(101) surface of α-cristobalite SiO2 with 4.9 NH2 groups per nm², band of the Hf-N stretch of N bonded to two C and Hf (mixed with the rock of CH3 bonded to C; rock of CH3 bonded to N; the higher in wavenumber of 2 such; 2 modes per cell) at the reacting site after the step N-H* + Hf(NEtMe)4 → N-Hf(NEtMe)3* + HNEtMe, 1.6 nm² surface cell / GGA-PBEsol (remark: one of several forms of this termination; the product may have lower forms) / mean bond distance of the stretching bonds: 2.065 Å